{"compound": "thiourea (CH4N2S) phase VI", "system": "at 3 GPa", "method": "r²SCAN+rVV10", "calculated bandgap [eV]": 3.31}
{"compound": "MnFe3PtNi3", "space_group": "Cm", "system": "+1.2% shear strain between [010] and [001]", "method": "MACE-MPA-0 (machine-learned potential)", "remark": "not the ground state", "E(ε) − E(0) [meV per atom]": 0.509, "shearing stress [GPa]": 1.116}